Computed values

* (100) K2CuNbSe4 surface (space group Fddd), 7.1 Å slab: PET-MAD-S 1.6 (machine-learned potential) surface energy 0.94 J/m²
* (11-20) Hf3ZrBi2P2 surface (space group P3m1), 3.8 Å slab: DFT-r2SCAN surface energy 1.04 J/m²
* (100) AlBP2 surface (space group Pmn2_1), 12.1 Å slab: DFT-r2SCAN surface energy 0.56 J/m²
* AlB2N2P (space group I-4m2), (100) surface, 8.9 Å film: DFT-PBEsol surface energy 1.47 J/m²
* (110) Fe4PdNi5 surface (space group Pmmm), 4.1 Å slab: HSE03 (remark: doubtful: it includes the strain energy of another functional's geometry) surface energy 1.79 J/m²
* (010) BaAg2VS4 surface (space group I222), 3.5 Å slab: DFT-PBEsol surface energy 0.29 J/m²
* (0001) Ba2NiF6 surface (space group P-3m1), 9.0 Å slab: DFT-r2SCAN surface energy 0.47 J/m²
* NaSO4 (space group P-1), (001) surface, 11.5 Å film: DFT-r2SCAN surface energy 0.27 J/m²
* (100) BaRu2BP surface (space group I4mm), 4.0 Å slab: DFT-PBEsol surface energy 1.80 J/m²
* (001) Hf4TiN5 surface (space group I4/m), 8.9 Å slab: r²SCAN+SOC (remark: doubtful: it includes the strain energy of another functional's geometry) surface energy 1.64 J/m²
* (110) RbKCdO2 surface (space group I4mm), 8.5 Å slab: DFT-r2SCAN surface energy 0.20 J/m²
* (010) HgZnS2 surface (space group Pna2_1), 11.9 Å slab: Stillinger-Weber (force field) surface energy 0.90 J/m²
* (10-10) CaCu2Ge surface (space group P6_3/mmc), 10.7 Å slab: PET-MAD-S 1.6 (machine-learned potential) surface energy 1.36 J/m²
* (101) Nb4MoGe3 surface (space group I4/mcm), 9.0 Å slab: DFT-HSE06 (remark: doubtful: it includes the strain energy of another functional's geometry) surface energy 2.04 J/m²
* (10-10) La6RhCo surface (space group R-3), 9.7 Å slab: DFT-HSE06 (remark: doubtful: it includes the strain energy of another functional's geometry) surface energy 0.71 J/m²
* (11-20) LaPdP surface (space group P6_3/mmc), 6.3 Å slab: DFT-r2SCAN surface energy 1.34 J/m²